Simulation summary

a-InGaZnO (In:Ga:Zn = 5:1:3), In atom (bonded to 5 O; 3.68 Å from the defect) at an O vacancy (charge 0; the missing O was bonded to 1 In, 1 Ga and 1 Zn; nearest metals Ga at 1.4 Å, Zn at 1.6 Å, In at 2.1 Å, Zn at 3.3 Å and Zn at 3.4 Å) / r2SCAN (remark: not checked against measurements; a learned potential made the glass; with the core hole its sign may differ) / initial-state contribution to the In 1s binding energy shift from the average over In atoms in the defect-free film 0.06 eV / initial-state In 1s core-level shift (CLS) from the same atom's binding energy in the pristine structure 0.01 eV
Ni3 Si1 (Pm-3m), Pd impurity, rich limits set by the pure elements or spontaneous vacancies, ignoring other compounds / optB86b-vdW on r2SCAN geometries (remark: not checked against measurements) / equilibrium E_a for interstitial diffusion from the ground-state site, Ni-rich 4.40 eV / equilibrium E_a for interstitial diffusion from the ground-state site, Si-rich 5.00 eV
the gas-phase ion-pair formation e⁻ + MnCp(CO)(NCMe) → MnCp(CO)⁻ + MeCN⁺ + e⁻, NCMe: acetonitrile / ωB97M-V//ωB97X-D3(BJ) (remark: not checked against measurements; a ground state's spin is unsure; spin-contaminated) / reaction threshold energy from thermochemistry at 0 K 11.91 eV
gaseous PMe(NiPr2), name: (diisopropylamido)(methyl)phosphorus / ωB97M-V//ωB97X-D3(BJ) (remark: not checked against measurements) / adiabatic electron affinity E_ea 0.62 eV
gaseous Zn(C2H5)2 / PBE0-D3(BJ) / electric dipole moment 0.15 D / HOMO eigenvalue -6.54 eV / calculated HOMO-LUMO gap 6.21 eV / zero-point energy (ZPE) 337.9 kJ mol⁻¹ / standard molar entropy at 298 K 376 J/(mol K)
Ce-substituted ZnO (P63mc, Zn-site dopant fraction 2.08%, dopant density 8.8×10²⁰ cm⁻³), periodic array of neutral dopants, at the undoped r2SCAN lattice, site symmetry m, no spin-orbit coupling / r2SCAN (remark: not checked against measurements; another form is close in energy, and other methods may prefer it; the relaxation didn't fully converge) / mean energy of the third-lowest majority-spin Ce f level in the conduction band (above the valence band edge) 3.95 eV / bottom of the third-lowest majority-spin Ce f level in the conduction band (above the valence band edge) 3.83 eV / top of the third-lowest majority-spin Ce f level in the conduction band (above the valence band edge) 4.06 eV / filling of the third-lowest majority-spin Ce f level in the conduction band 0.0 % / share on Ce of the third-lowest majority-spin Ce f level in the conduction band 81 %
neutral hydrolysis of the Si–C bond of the SiC or SiCO model cluster SiF3-CH2Si(OH)3 in water, 3 further explicit waters, in pure water, associative path / LC-ωPBE-D3(BJ)/SMD//B3LYP-D4 (remark: this method missed its lab check; the change with temperature is unreliable) / log10 of the per-bond transition state theory rate in s⁻¹ at 80 °C in pure H2O -11.4 / log10 of the per-bond transition state theory rate in s⁻¹ at 160 °C in pure H2O -8.5
hydroxylated MgO(111) surface with 13.1 bridging OH groups per nm², C atom (in C5H5MgO3; bonded to H and 2 C; C-C 1.36 to 1.50 Å) of the adsorbed product of the step O-Mg(C5H5)* + O3 → O-Mg(C5H5O3)* (earlier: MgCp2 binds at O-H and loses Cp as CpH), coverage 1.09 per nm² / r2SCAN+rVV10 (remark: the product may have lower forms) / bonded C–H distance 1.08 angstrom / height along the surface normal, measured from the adsorbate-free slab's topmost heavy atom 3.1 angstrom
anatase (TiO2), Cr_Ti center, net spin 2 μB at charge 0 and 3 μB at charge -1 / HSE06 (remark: the host also self-traps holes; such energies were too low in their lab check) / vertical emission energy for radiative hole capture at charge state -1 0.78 eV / vertical hole photoionization energy of the defect in charge state 0 2.98 eV
single chromium adatom supported on monolayer SnS2 in the 1T phase / PBEsol (remark: the same calculation in r2SCAN+rVV10 missed its lab check on barriers; a closer site of lower spin may have been missed; the program warned about an electronic state) / minimum activation energy for surface diffusion by hopping 1.296 eV
a free-standing (101) film of 6 cation layers cut from tetragonal (P42/nmc) Hf0.5Zr0.5O2, indexed on a 3.6 × 3.6 × 5.2 Å cell, Hf and Zr in alternate planes, with 2 H2O taken up on each face, doped with 2 La for Hf and 1 O vacancy per 45 Å² cell, dopants in the middle layers / r2SCAN+rVV10 (remark: not checked against measurements; the doped film is only metastable) / ⟨ECoN⟩ of La 7.75 / mean lanthanum bond length ⟨d⟩ 2.442 angstrom / mean net atomic charge of La from Bader analysis 2.15 e / shortest La–La distance 3.84 angstrom / nearest oxygen vacancy–lanthanum distance 4.03 angstrom / change in bond vectors far from the dopant atoms (mean) 0.08 angstrom
clean TiN(100), surface N atom (bonded to 5 Ti, and to Si of the adsorbate; 0.2 Å above the adsorbate-free surface's top heavy atom) beside the adsorbed product of the step SiH2(NHtBu)2 → SiH2(NHtBu)* + NHtBu*, coverage 0.86 per nm² / PBEsol ΔSCF on r2SCAN+rVV10 geometries (remark: its lab check passed, but had no case like this; the program warned about the relaxation's electronic state; the product may have lower forms) / BE(N 1s) relative to the Fermi edge with single-line experimental calibration 397.90 eV / N 1s relative binding energy (substrate line set to zero) 0.47 eV
B2 Nb1 (P6/mmm), diffusion of interstitial Cl, in the fastest direction, along [001] / PBEsol + harmonic transition-state theory on rescaled r2SCAN geometries and vibrations (remark: not checked against measurements; the real crystal is probably full of vacancies, unlike this ideal one; the small cell strains the interstitial, raising its energy; the small cell strains the saddle, raising its energy; most of the impurity would be trapped at vacancies, so a measured diffusivity would be lower) / common logarithm of the diffusion constant in m² s⁻¹ at 100 °C -16.9 / common logarithm of the diffusion constant in m² s⁻¹ at 400 °C -12.5 / common logarithm of the diffusion constant in m² s⁻¹ at 800 °C -10.4 / activation energy for diffusion from the Arrhenius slope at 400 °C 0.74 eV / log10 D_0 (D_0 in m²/s, T = 400 °C) -6.9
one Mg adatom at the A step of Ag(111), the step with a square microfacet / r2SCAN+rVV10 / total-energy difference, adatom at the base of the step minus adatom on the terrace -0.537 eV
gaseous Al(NMe3), name: (trimethylamine)aluminium / binary-encounter-Bethe (BEB) theory on G0W0 levels//ωB97X-D3(BJ) (remark: not checked against measurements) / electron energy at which the ionization cross section peaks 58 eV
OH-terminated bixbyite Y2O3(111) with a bridging OH density of 3.1 nm⁻², N atom (in C6H18N3Ti; bonded to 2 C and Ti, and to Y of the surface; one of 2 alike) of the adsorbed product of the step O-H* + Ti(NMe2)4 → O-Ti(NMe2)3* + HNMe2, coverage 0.52 per nm² / HSE06 ΔSCF on r2SCAN+rVV10 geometries (remark: not checked against measurements; the product may have lower forms) / N 1s binding energy minus that of N bonded to 2 C and Ti in gas-phase Ti(NMe2)4 -0.58 eV